compound	system	method	remark	result
clean NiSi(010) (Pnma setting, b the shortest axis)	F atom (bonded to Si of the surface) of reacted hexafluorobutadiene (split into C4F5 (on Ni and Si) and F (on Si)), surface coverage 0.89 nm⁻²	RPBE ΔSCF on r²SCAN+rVV10 geometries	not checked against measurements; the thin slab distorts; the surface is metastable, as it has a lower form; other products may be lower	F 1s core-electron binding energy (CEBE) shift vs. isolated C$_{4}$F$_{6}$ (F attached to C, 1.35 Å from the adjacent heavy atom), with the work function of the surface without adsorbate added -4.07 eV
(0001) face of SiC (4H polytype) bearing one OH per uppermost Si atom	F atom (bonded to Hf) of intact adsorbed HfF4, surface coverage 1.02 nm⁻²	HSE06 ΔSCF on r²SCAN+rVV10 geometries	not checked against measurements; an idealized termination	F 1s core-electron binding energy shift (ΔCEBE) relative to F bound to Hf in an isolated HfF$_{4}$ molecule -3.96 eV
p(2×1)-O/Mo(110) (0.5 ML, threefold hollow)	F atom (in F5W; bonded to W; one of 3 alike) of the adsorbed product of the step WF6 → WF5* + F*, surface coverage 0.89 nm⁻²	RPBE ΔSCF on r²SCAN+rVV10 geometries	not checked against measurements; the product may have lower forms	F 1s core-level shift (CLS) from F bound to W in gas-phase WF$_{6}$ after conversion to the vacuum scale by adding the adsorbate-free surface's work function -4.08 eV
amorphous SiO$_{2}$ bearing 4.1 silicon-bound CH$_{3}$ groups per square nanometer	F atom (bonded to Si of the surface) of reacted atomic F (bonded to the surface, from which CH3 came loose), surface coverage 0.69 nm⁻²	PBEsol ΔSCF on r²SCAN+rVV10 geometries	not checked against measurements; one small patch, and a learned potential made the glass; other products may be lower	F 1s core-electron binding energy shift (ΔCEBE) relative to F bound to H in an isolated HF molecule -2.49 eV
diamond cubic silicon	Zn–F defect pair (Zn$_{Si}$–F$_{i}$), charge -1, atom: F with 1 Si at 1.63 Å and 1 Zn at 2.06 Å, part of the defect	PBEsol ΔSCF on r²SCAN geometries	such values missed their lab check, which had only other elements; one k-point can split like atoms by about 0.3 eV	F 1s core-level shift with respect to the fluorine interstitial in the +1 charge state -2.16 eV
bare NiAl(110)	F atom (bonded to C) of intact adsorbed CF, coverage 1.08 per nm²	PBEsol ΔSCF on r²SCAN+rVV10 geometries	not checked against measurements; at best metastable, as a reacted form is lower	F 1s core-level shift (CLS) from F bound to H in gas-phase HF after conversion to the vacuum scale by adding the adsorbate-free surface's work function -4.51 eV
bare RuAl(110)	F atom (bonded to Al and Ru of the surface) of reacted WF6 (split into F4W (on Al and Ru) and 2 × F (on Al and Ru)), coverage 1.00 per nm²	PBEsol ΔSCF on r²SCAN+rVV10 geometries	not checked against measurements; other products may be lower	F 1s core-level shift (CLS) from F bound to W in gas-phase WF$_{6}$ after conversion to the vacuum scale by adding the adsorbate-free surface's work function -4.26 eV
bare monoclinic HfO2(-111)	F atom (in C4F5; bonded to C; F-C 1.38 Å; one of 2 alike) of reacted hexafluorobutadiene (split into C4F5 (on Hf and O) and F (on Hf)), coverage 0.76 per nm²	HSE06 ΔSCF on r²SCAN+rVV10 geometries	not checked against measurements; other products may be lower	F 1s CLS (ref. F bonded to C in C$_{4}$F$_{6}$ gas, heavy-neighbour distance 1.31 Å) -2.75 eV